diamond (C), titanium at a substitutional site, charge +1, spin 1/2, about C1 symmetry, nucleus: C with 4 C at 1.52 to 1.55 Å, 3.86 Å from the atom with the most spin, the lower in isotropic coupling's size of 2 such by PBEsol on HSE06 geometries → ¹³C Fermi contact term a 7.76 MHz, dipolar ¹³C hyperfine coupling constant T (A∥ = a_iso + 2T) 2.90 MHz, site spin magnetisation (Voronoi-cell integration) 0.021 electrons
4H-SiC (No. 186), magnesium–magnesium complex (Mg_Si–Mg_Si), 4H polytype, charge +1, spin 5/2, on the hexagonal site of Si and the quasi-cubic site of Si, about Cs symmetry, nucleus: C with 3 Si at 1.86 Å and 1 Mg at 2.13 Å, 3.48 Å from the atom with the most spin, mean of 2 alike by DFT-HSE06 → ¹³C Fermi contact term a 8.25 MHz, dipolar ¹³C hyperfine coupling constant T (A∥ = a_iso + 2T) 9.43 MHz, site spin magnetisation (Voronoi-cell integration) 0.500 electrons, local s-channel spin population (PAW-sphere projection) 0.015 electrons, p-orbital spin population in the atom's PAW sphere 0.273 electrons